Simulation summary

1. trigonal Hf2S3Se in P-3m1, sheet, thickness 1 layer: HSEsol conduction band minimum below the vacuum level 5.10 eV
2. monoclinic Mg3Pb4Se7 (magnesium lead selenide) in C2/m, (100)-oriented surface, film 8.3 angstroms in thickness: DFT (PBEsol) conduction band minimum below the vacuum level 4.52 eV
3. trigonal LiGeBiTe3 in P3m1, (11-20)-oriented surface, film 4.3 angstroms in thickness: hybrid DFT (HSE06) conduction band minimum below the vacuum level 3.28 eV
4. monoclinic MgZnSi2O6 in C2/c, (110)-oriented surface, film 12.9 angstroms in thickness: hybrid DFT (HSE06) conduction band minimum below the vacuum level 2.96 eV
5. monoclinic RbO2F2 in C2/m, (010)-oriented surface, film 8.8 angstroms in thickness: DFT (r2SCAN) conduction band minimum below the vacuum level 5.41 eV
6. monoclinic NaLiZnSe2 (sodium lithium zinc selenide) in C2/m, (010)-oriented surface, film 8.1 angstroms in thickness: hybrid DFT (HSE06) conduction band minimum below the vacuum level 2.71 eV
7. orthorhombic ZrSnS4 (zirconium tin sulfide) in Imma, (110)-oriented surface, film 7.7 angstroms in thickness: DFT (r2SCAN) conduction band minimum below the vacuum level 5.25 eV
8. Pt2Se3Te in P21/m, sheet, 1 layer: rVV10 conduction band minimum below the vacuum level 5.04 eV
9. orthorhombic Cd3Hg2SeTe4 in Imm2, (100)-oriented surface, film 6.8 angstroms in thickness: vdW-DF3-opt2 conduction band minimum below the vacuum level 4.39 eV
10. rhombohedral Ge5S2Se2Te in R3m, (11-20)-oriented surface, film 7.8 angstroms in thickness: DFT-LDA conduction band minimum below the vacuum level 4.21 eV
11. SrCa4S5 in C2/m, (010) surface, 8.1 Å film: hybrid DFT (HSE06) conduction band minimum below the vacuum level 1.77 eV
12. antifluorite Rb2O, (110)-oriented surface, film 14.2 angstroms in thickness: DFT-LDA conduction band minimum below the vacuum level 0.62 eV
13. monoclinic GeAsSe in C2/m, sheet, thickness 1 layer: r2SCAN+D3(BJ) conduction band minimum below the vacuum level 4.04 eV
14. monoclinic Zn3SSe2 in Cc, (010)-oriented surface, film 5.9 angstroms in thickness: DFT-LDA conduction band minimum below the vacuum level 4.05 eV
15. orthorhombic Ga2AlPAs2 in Imm2, (010)-oriented surface, film 11.9 angstroms in thickness: DFT (PBEsol) conduction band minimum below the vacuum level 4.32 eV
16. monoclinic RbBeI3 (rubidium beryllium iodide) in C2/m, (001)-oriented surface, film 12.0 angstroms in thickness: DFT (r2SCAN) conduction band minimum below the vacuum level 1.27 eV
17. trigonal CsMnBiCl6 (cesium manganese bismuth chloride) in P312, (11-20)-oriented surface, film 6.8 angstroms in thickness: DFT (r2SCAN) conduction band minimum below the vacuum level 3.15 eV
18. AgZnVO4 in I-4, (100) surface, 10.1 Å film: DFT (PBEsol) conduction band minimum below the vacuum level 4.86 eV
19. trigonal RaAs2O6 in P-31m, (10-11)-oriented surface, film 13.9 angstroms in thickness: BEEF-vdW conduction band minimum below the vacuum level 3.57 eV
20. orthorhombic GaAl4P4As in Imm2, (100)-oriented surface, film 7.8 angstroms in thickness: TASK conduction band minimum below the vacuum level 3.80 eV
21. Bi2PoSe2 in R3m, sheet, 1 layer: vdW-DF-C09 (remark: doubtful) conduction band minimum below the vacuum level 5.16 eV
22. orthorhombic InAl2NP2 in Imm2, (100)-oriented surface, film 7.5 angstroms in thickness: r2SCAN+D4 conduction band minimum below the vacuum level 3.77 eV
23. orthorhombic BeZn2Te3 (beryllium zinc telluride) in Imm2, (100)-oriented surface, film 4.2 angstroms in thickness: DFT (PBEsol) conduction band minimum below the vacuum level 3.00 eV
24. trigonal MgZnS2 (magnesium zinc sulfide) in P3m1, (11-20)-oriented surface, film 9.7 angstroms in thickness: PBEsol+D3 conduction band minimum below the vacuum level 3.41 eV
25. tetragonal NaAcPb2S4 (sodium actinium lead sulfide) in I4/mmm, (100)-oriented surface, film 14.8 angstroms in thickness: HSEsol conduction band minimum below the vacuum level 3.09 eV
26. Hf4ZrS8Te2, neutral Zr-on-Hf antisite defect (5-fold site) in a sheet, supercell of 30 atoms: hybrid DFT (HSE06) conduction band minimum below the vacuum level 4.84 eV
27. KCN in Cc, (010) surface, 8.7 Å film: hybrid DFT (HSE06) conduction band minimum below the vacuum level 0.55 eV
28. Rb4OBr2 in I4/mmm, (100) surface, 5.4 Å film: PBEsol+D3 conduction band minimum below the vacuum level 0.61 eV
29. monoclinic KCl2 (potassium chloride) in C2/m, (010)-oriented surface, film 8.6 angstroms in thickness: TASK conduction band minimum below the vacuum level 3.50 eV
30. AgAuCl4 (silver gold chloride), neutral Cl-on-Au antisite defect in a sheet, supercell of 36 atoms: DFT (r2SCAN) conduction band minimum below the vacuum level 5.93 eV
31. zircon-type ScVO4, (110)-oriented surface, film 4.8 angstroms in thickness: hybrid DFT (HSE06) conduction band minimum below the vacuum level 4.45 eV
32. tetragonal CsRbOsO4 (cesium rubidium osmium oxide) in I-4, (100)-oriented surface, film 6.6 angstroms in thickness: DFT (r2SCAN) conduction band minimum below the vacuum level 2.21 eV